Computed values

Calculations on a surface Ti atom (bonded to 5 N, and to Si of the adsorbate; level with the adsorbate-free surface's top heavy atom) beside the adsorbed product of the step SiH(NMe2)3 → SiH(NMe2)2* + NMe2* on bare TiN(100) (coverage 0.86 per nm²) with r2SCAN+rVV10 (remark: the program warned about the relaxation's electronic state; the product may have lower forms) yield a shortest Ti–N bond of 2.11 angstrom, a largest bond length d(Ti–N) of 2.16 angstrom and a Ti(surface)-Si(adsorbate) bond distance of 2.61 angstrom.